We ran DFT (PBEsol) on a neutral missing oxygen atom (site 4 of 4) in Ge2 O8 Si1 Sn1 (#3) (24-site supercell, all Δμ = 0 relative to the elemental phases) and found that its formation energy is 4.00 eV.